DFT results

We ran r2SCAN+rVV10 on a Cu atom occupying a Cd lattice site (Cu_Cd) (site 3 of 4) in Cd4HgZnSe6 (space group P3m1) (1 in 16) (remark: doubtful: the moment doesn't fit the electron count, so bands are partly filled on this k-mesh) and found that its net magnetic moment of the simulation cell (spin only) is 0.556 Bohr magnetons and its largest local magnetic moment (spin contribution) is 0.180 Bohr magnetons.

When a vanadium atom occupying a Hf lattice site in HfO2 (space group P42/nmc) (12.5% V) is calculated with DFT-PBEsol, the net magnetic moment of the simulation cell (spin only) is 1 Bohr magnetons and the largest local magnetic moment (spin contribution) is 0.805 Bohr magnetons.

When the neutral Ca vacancy (V_Ca) in double perovskite CaHe2ZrF6 (40-atom cell) is calculated with B1WC, the net magnetic moment of the simulation cell (spin only) is 2 Bohr magnetons.

When Zn substituting for Bi in BiFeO3 (space group R-3) (1 in 8) is calculated with vdW-DF-cx, the net magnetic moment of the simulation cell (spin only) is 1 Bohr magnetons and the largest local magnetic moment (spin contribution) is 3.823 Bohr magnetons.

When a neutral Cu interstitial defect (Cu_i) in Sr2ScO3Cl (space group P4/nmm) (28-atom cell) is calculated with DFT (r2SCAN), the net magnetic moment of the simulation cell (spin only) is 0.999 Bohr magnetons and the largest local magnetic moment (spin contribution) is 0.267 Bohr magnetons.

When a Hg atom occupying an In lattice site (Hg_In) (site 2 of 2) in NaScIn2Cl6 (space group R3) (1 in 8) is calculated with r2SCAN+rVV10, the net magnetic moment of the simulation cell (spin only) is 1 Bohr magnetons and the largest local magnetic moment (spin contribution) is 0.461 Bohr magnetons.

We ran BLYP on Cl substituting for O in TlSbO3 (space group R-3) (1 in 18) and found that its net magnetic moment of the simulation cell (spin only) is 1 Bohr magnetons and its largest local magnetic moment (spin contribution) is 0.281 Bohr magnetons.

When a neutral native Li interstitial (Li_i) in CsLiMnTe2 (space group I-4m2) (45-atom cell) is calculated with DFT-PBEsol (remark: not the ground state), the net magnetic moment of the simulation cell (spin only) is 44 Bohr magnetons and the largest local magnetic moment (spin contribution) is 4.298 Bohr magnetons.

When the neutral Rb vacancy (V_Rb) in RbFeSe2 (space group C2/c) (32-atom cell) is calculated with DFT-PBEsol (remark: doubtful), the net magnetic moment of the simulation cell (spin only) is 0.349 Bohr magnetons and the largest local magnetic moment (spin contribution) is 2.704 Bohr magnetons.

We ran DFT (r2SCAN) on a neutral Al-on-As antisite (next to 3 Al and 1 Ga) in Ga3Al2P2As3 (space group Cm) (30-atom cell) and found that its net magnetic moment of the simulation cell (spin only) is 2 Bohr magnetons and its largest local magnetic moment (spin contribution) is 0.284 Bohr magnetons.

When a Mo atom occupying a Mg lattice site (Mo_Mg) in MgTa2O6 (space group P42/mnm) (1 in 4) is calculated with DFT-PBEsol, the net magnetic moment of the simulation cell (spin only) is 2 Bohr magnetons.

When Cs substituting for Ba in BaC2 (space group C2/c) (25% Cs) is calculated with DFT (LDA), the net magnetic moment of the simulation cell (spin only) is 1 Bohr magnetons and the largest local magnetic moment (spin contribution) is 0.069 Bohr magnetons.